Calculated properties

r2SCAN meta-GGA run on Zr3BP in Cmcm finished: ε″ (interband, 3 eV) = 14, ε″ (interband, 5 eV) = 8.9
r2SCAN meta-GGA run on TiPd2Pt in Amm2 finished: ε″ (interband, 0.5 eV) = 23, ε″ (interband, 0.75 eV) = 24, ε″ (interband, 1 eV) = 32, ε″ (interband, 1.25 eV) = 41, ε″ (interband, 1.5 eV) = 45, ε″ (interband, 2 eV) = 41